Calculated properties

Q: What does HSE06 give for O-deficient site (V_O) with added F close to the a-SiO2/a-InGaZnO4 interface (0.1 Å into the amorphous SiO2 from interface 2) (remark: one site in one model; this method missed its lab check)?
A: The a_iso (115In, atom with the most spin, q = 0) is 5763.3 MHz.